Computed values

[r2SCAN meta-GGA] GeO2 [P3121], Si migration by the interstitial mechanism, α-quartz, charge +4 (remark: The lowest form's or the saddle's largest moves, in the smaller cell and then in HSE06, add up to over 0.8 Å, so HSE06's value is less sure): migration energy (E_m) parallel to [0 0 1] = 1.43 eV, upper bound for the barrier height of long-range 3-D migration = 1.83 eV
[r²SCAN+U on a learned potential's paths] PaCoAgO₄ [No. 74], Ag vacancy diffusion, ion charge: 1, path: the easiest: migration energy ΔE_m = 0.39 eV
[r2SCAN meta-GGA] ordered ferroelectric Hf₀.₅Zr₀.₅O₂ [No. 7], Pd hopping between interstitial positions, doubly positive: migration energy (E_m) parallel to [1 0 0] = 2.02 eV, upper limit of the migration energy within the (0 1 0) plane = 2.07 eV, upper bound for the barrier height of long-range 3-D migration = 3.72 eV
[HSE06 hybrid DFT] bixbyite Y₂O₃ [No. 206], Ru hopping between interstitial positions, singly positive, unpaired electrons: 1 (remark: If the spin changes on the way, to 3 unpaired electrons, the barrier in r2SCAN could be as low as 2.10 eV; If the spin changes on the way, to 3 unpaired electrons, the barrier in HSE06 could be as low as 2.14 eV): 3D migration barrier = 2.38 eV
[RPA+ on HSE06's orbitals] SnO2, F migration by the vacancy mechanism, rutile, on O's site, paired with a vacancy of O, charge +1 (remark: The lowest form has the vacancy as far from the guest as the definition allows, so they may repel, and be kept together only by the definition; In r2SCAN, at the highest saddle, a mostly filled level lies 0.13 eV above the host's conduction edge, so with that method's gap the defect may not hold this charge there; r2SCAN's value in the smaller cell, where this and the later corrections are taken, differs from the larger cell's by 0.21 eV; HSE06's own value at that k-point differs by 0.89 eV from that with the cell's usual sampling, so the defect's levels disperse or its state differs; The program warned of gap_may_close; this method missed its lab check): 3D migration barrier = 2.72 eV
[r²SCAN+U on a learned potential's paths] FeMnLiF₆ [No. 150], Li hopping between interstitial positions, ion charge: 1, path: the easiest: migration energy ΔE_m = 0.22 eV
[CCSD(T) embedded in RPA+] diamond-cubic Si, Ta hopping between interstitial positions, net charge 0, unpaired electrons: 1 (remark: If the spin changes on the way, to 3 unpaired electrons, the barrier in r2SCAN could be as low as 2.43 eV; If the spin changes on the way, to 3 unpaired electrons, the barrier in HSE06 could be as low as 2.36 eV; HSE06's own value at that k-point differs by 0.44 eV from that with the cell's usual sampling, so the defect's levels disperse or its state differs; The program warned of gap_may_close; The program warned of embedding_orbital_count_uncertain and gap_may_close): 3D migration barrier = 2.79 eV
[HSE06 hybrid DFT] zinc-blende InP [No. 216], Cr hopping between interstitial positions, singly positive, unpaired electrons: 5: 3D migration barrier = 0.73 eV
[r²SCAN on a learned potential's paths] AlInBa₂O₅ [No. 194], O vacancy diffusion, ion charge: -2, path: the easiest: migration energy ΔE_m = 0.55 eV
[RPA+ on r²SCAN's orbitals] zinc-blende CdTe, Cl hopping between interstitial positions, singly negative (remark: this method missed its lab check): 3D migration barrier = 0.83 eV
[r2SCAN meta-GGA] 3C-SiC, Si-vacancy-assisted migration of Si-site P, net charge 0, unpaired electrons: 1 (remark: this method missed its lab check): 3D migration barrier = 4.47 eV
[HSE06 hybrid DFT] In2O3, Co migration by the interstitial mechanism, bixbyite, charge +2, unpaired electrons: 3 (remark: this method missed its lab check): 3D migration barrier = 0.79 eV
[RPA+ on HSE06's orbitals] zinc-blende ZnTe, N hopping between interstitial positions, singly negative (remark: The final single points moved r2SCAN's barrier by +0.13 eV, so it depends on the k-points, or on which electronic state a run finds; this method missed its lab check): 3D migration barrier = 0.81 eV
[r²SCAN on a learned potential's paths] zinc-blende ZnS, Zn hopping between interstitial positions, ion charge: 2, path: the easiest: migration energy ΔE_m = 0.68 eV
[HSE06 hybrid DFT] corundum Al₂O₃ [No. 167], Cr hopping between interstitial positions, triply positive, unpaired electrons: 3 (remark: 1 of the search's elastic bands or relaxations gave no result, which could hide a lower path): migration energy (E_m) parallel to [0 0 1] = 3.34 eV
[HSE06 hybrid DFT] zinc-blende ZnSe [No. 216], Hf hopping between interstitial positions, net charge +4 (remark: In r2SCAN a form with the displaced host atom further from the guest, or the host further rearranged, lies up to 0.1 eV below the lowest compact form): 3D migration barrier = 0.93 eV